crystal  space group  theory  colour CIELAB (L*)  colour CIELAB (a*)  colour CIELAB (b*)  colour CIELAB (C*)
trigonal ScPd2ZnAl2  #164  DFT-r2SCAN  78  5  9  10
SrRhAgP  P4/nmm  DFT-r2SCAN  72  1  6  6
rhombohedral PtAu2Sn3  #167  DFT-r2SCAN  89  -4  7  8
tetragonal FeNi2ZnN  #123  DFT-r2SCAN  70  3  5  6
VCoRuSi  F-43m  DFT-r2SCAN  79  -2  -7  7
tetragonal Y2Sc2Ga2O  #139  DFT-r2SCAN  75  -1  10  10
cubic LaSc3Co  #221  DFT-r2SCAN  78  0.00  -5  5
NiPt4Al  Cmmm  DFT-r2SCAN  86  -1  4  4
orthorhombic CaMgIn4  #71  DFT-r2SCAN  87  0.00  -3  3
tetragonal HfZrGa2  #109  DFT-r2SCAN  71  3  0.00  3
BaGaF6  R-3m  DFT-r2SCAN  13  1  -7  7
Lu2Ta2O7  Fd-3m  DFT-r2SCAN  38  31  10  33
Ti2Ga2Al  Cmc21  DFT-r2SCAN  76  0.00  3  3
Pt8In2P  P4/mmm  DFT-r2SCAN  83  0.00  2  2
orthorhombic Sc3Ru4Al  #47  DFT-r2SCAN  66  5  -8  9
orthorhombic VAl  #51  DFT-r2SCAN  77  1  0.00  1